Simulation summary

formula & space group & system & functional & remark & result \\
\hline
TiPt$_6$Pd & P4/mmm & (001) in-plane biaxial strain of +2% & DFT-HSE06 & without LO-TO splitting & top optical phonon 192 cm⁻¹ \\
La$_4$Pd$_3$O$_8$ & I4/mmm & (001) in-plane biaxial strain of +1.6% & DFT-r2SCAN & - & density of states within about 0.4 eV of the Fermi level 0.151 states/eV per atom; energy relative to the unstrained cell 9.382 meV/atom; mean in-plane stress, positive in tension 6.240 GPa \\
Sc$_2$AsTe & R3m & - & DFT-PBEsol & - & density of states within about 0.2 eV of the Fermi level 0.546 states/eV per atom; mean Fermi velocity 3.398 10⁵ m/s; Drude plasma energy (mean over directions) 2.953 eV; Drude plasma energy (in the basal plane) 3.463 eV; Drude plasma energy (along c) 1.474 eV; resistivity times mean free path, ρλ (mean over directions) 21.15 10⁻¹⁶ Ω m² \\
HfPt$_4$Se$_9$Te & P3m1 & - & GFN1-xTB (tight binding) & doubtful: it relaxed to a cell whose proportions differ from the given one's by over 8% & density of states within about 0.4 eV of the Fermi level 0.601 states/eV per atom \\
Mg$_4$LaAg & P4/mmm & - & DFT-PBEsol & without LO-TO splitting & top optical phonon 249 cm⁻¹ \\
TiAs & P-6m2 & -3% biaxial strain in the (0001) plane, other dimensions held & MACE-MPA-0 (machine-learned potential) & - & lowest optical phonon at the zone centre (negative if imaginary) 246.9 cm⁻¹ \\
SrIrZn$_2$ & R3m & (0001) in-plane biaxial strain of -4.5% & SCAN & - & calculated band gap 0.00 eV \\
Fe$_8$In & I4/mmm & - & DFT-PBEsol & - & density of states within about 0.2 eV of the Fermi level 0.952 states/eV per atom; spin polarisation near the Fermi level -11.81 %; shear modulus (Hill average) 79.79 GPa; Young's modulus (Hill average) 204.9 GPa; elastic constant C11 222.8 GPa; elastic constant C12 138.3 GPa \\
HgInPS & R3m & - & PET-MAD-S 1.6 (machine-learned potential) & - & bulk modulus 60 GPa \\
Sr2CaPbTe4 & P2/m & - & DFT (LDA) & - & calculated smallest direct gap 2.014 eV \\
Y$_4$InAl & P$\bar{6}$m2 & - & DFT-PBEsol & - & energy of formation -0.36 eV per atom \\
V$_2$RuNiSn$_2$ & I$\bar{4}$2d & - & DFT-PBEsol & - & bulk modulus 158 GPa \\
SrLaYAg & P4mm & - & PET-OMat-S (machine-learned potential) & without LO-TO splitting & top optical phonon 118 cm⁻¹ \\
Hf3Se4Te2 & C2/m & -4.5% biaxial strain in the (100) plane, other dimensions held & MGGAC & - & density of states within about 0.2 eV of the Fermi level 0.095 states/eV per atom \\
Sn$_4$STe$_3$ & R$\bar{3}$m & under uniaxial strain of +2% in the [11$\bar{2}$0] direction, other dimensions fixed & DFT-r2SCAN & - & lowest optical phonon at the zone centre (negative if imaginary) -82.53 cm⁻¹ \\
YHOSe & P21/m & - & r2SCAN+D3(BJ) & - & static permittivity 12.3 \\